C24H24MnN6O8S2 (space group P-1, no. 2) was studied in r²SCAN+rVV10, where its effective mass of holes at an angle of 13° to [101] equals 0.77 mₑ, its m* of holes at 24° from the a-axis equals 8.7 mₑ and its hole mass m_h at 7° off the b-axis equals 16 mₑ.

Na4HgI4 (space group I4/m) was studied in r²SCAN+rVV10, where its hole effective mass in the ab plane equals 2.6 mₑ and its c-axis hole effective mass equals 3.0 mₑ.

Within r²SCAN+rVV10, C12H12F5NO4Ti (space group P-1, no. 2) is found to have a m* of holes at 4° from the a-axis of 9.9 mₑ and an effective hole mass along a direction tilted 6° from the c axis of 37 mₑ.

C12H16F6O6 (space group P2_12_12, no. 18) was studied in r²SCAN+rVV10, where its c-axis hole effective mass equals 17 mₑ, its b-axis hole effective mass equals 32 mₑ and its m_h* (∥ a) equals 45 mₑ.

Li3MnSbO6 (space group C2) was studied in r²SCAN+U, where its effective mass of holes at an angle of 2° to [101] equals 2.4 mₑ, its m*_h (∥ [10−1]) equals 15 mₑ and its b-axis hole effective mass equals 26 mₑ.

Cu3F8 (space group P2_1/c, no. 14) was studied in r2SCAN meta-GGA, where its hole effective mass at 18 degrees from the direction perpendicular to the bc plane equals 22 mₑ, its b-axis hole effective mass equals 33 mₑ and its effective hole mass along a direction tilted 18° from the c axis equals 36 mₑ.

Within r2SCAN meta-GGA, Tl6CdF8 (space group R-3) is found to have a hole effective mass in the ab plane of 1.9 mₑ and a c-axis hole effective mass of 2.3 mₑ.

Within r²SCAN+rVV10, C16H16Ag2F6N2O6S4 (space group P-1, no. 2) is found to have a m* of holes at 9° from the a-axis of 4.9 mₑ, a hole mass m_h at 8° off the b-axis of 7.4 mₑ and a m_h at 4° to the (001) plane normal of 42 mₑ.